Q: What does r2SCAN give for the calcium palladium gold germanide Ca3Pd2Au2Ge4 (#71)?
A: The unscreened plasma frequency is 4.20 eV, the square root of the mean-square Fermi velocity is 5.35 ×10⁵ m/s, the bulk resistivity × electron mean free path is 15.9 ×10⁻¹⁶ Ω m², the smallest principal plasma frequency is 3.11 eV, the largest intraband plasma frequency is 4.74 eV and the electrical resistivity times electron mean free path (ρ·λ) for transport along the best axis is 12.7 ×10⁻¹⁶ Ω m².

Q: What does r2SCAN give for the sodium aluminum tin oxide Na2Al2SnO6 (#162)?
A: The atomic volume is 11.3 A^3/atom.

Task: estimate the r2SCAN result for Sr2Mg3In4 intermetallic (#64).
Answer: principal component of the electric field gradient at the strontium site 2.22 ×10²¹ V/m², ηQ(Sr) 0.38, magnitude of e²qQ/h at the Sr site 16.4 MHz and highest Sr NQR frequency 2.69 MHz

Task: estimate the r2SCAN+rVV10 result for Au2InBi2 intermetallic (#194).
Answer: average Bader volume of Au 24.7 Å^3, average Bader volume of In 22.5 Å^3 and average Bader volume of Bi 28.5 Å^3

Q: What does r2SCAN give for La2YPd9 (P4/mmm)?
A: The shear modulus μ is 50.0 GPa, the Young's modulus of elasticity is 132 GPa, the Poisson's ratio (μ) is 0.32, the calculated density is 10.1 g/cc, the bulk modulus (K) is 124 GPa and the universal anisotropy is 0.08.

Task: estimate the r2SCAN result for Tl2Ga2Sb2O7 (#164).
Answer: energy separation between the two highest valence bands 0.00 eV

Task: estimate the r2SCAN+U result for Cs2MnF6 (Fm-3m).
Answer: effective density of states in the valence band at 300 K 5.2e+20 cm⁻³, VB1–VB2 splitting in the spin channel of the VBM 0.00 eV and separation of the valence-band edges of the two spin channels 0.42 eV

Q: What does r2SCAN give for Zr2MnAg intermetallic (#123)?
A: The slope of ln(magnetic moment) vs. ln(volume) is 1.11 and the bulk modulus (K) is 94.4 GPa.

Task: estimate the r2SCAN result for MgMn6Sn6 (P6/mmm).
Answer: Fermi-level DOS projected onto Mn 3d orbitals (per eV per Mn atom) 0.51, Fermi-level DOS projected onto Sn 5s orbitals (per eV per Sn atom) 0.040 and Fermi-level DOS projected onto Sn 5p orbitals (per eV per Sn atom) 0.24

Q: What does r2SCAN+rVV10 give for C14H10O4Sn (#2)?
A: The effective electron mass at 5° to the [110] direction is 3.0 m0, the effective electron mass at 5° to the [1−10] direction is 5.0 m0 and the conduction-band effective mass normal to the (001) plane is 39 m0.

Task: estimate the r2SCAN+rVV10 result for C12H17NO3S (P-1).
Answer: per-atom electron population of the occupied N(2p) states 3.4, N 2p-band center vs. VBM (occupied states) -4.67 eV, per-atom electron population of the occupied S(3p) states 1.7 and S 3p-band center vs. VBM (occupied states) -6.80 eV

Task: estimate the r2SCAN+rVV10 result for PbAs2Se4 (R-3m).
Answer: E_hull 70 meV/atom, cohesive energy (E_coh) 3.08 eV per atom, calculated density 6.51 g/cc and ΔHf (incl. SOC) -0.192 eV per atom